Task: estimate the DFT (r2SCAN) result for AuCrS2 (P63/mmc).
Answer: average AM spin splitting 0.014 eV and E(lowest non-altermagnetic order) − E(lowest altermagnetic order) 3.7 meV per magnetic atom

Q: What does r²SCAN+U give for FeVMoO7 (R-3)?
A: The average AM spin splitting is 0.000 eV, the maximum altermagnetic spin splitting is 0.00 eV and the spin polarisation of the current along its most favourable direction is 0.0 %.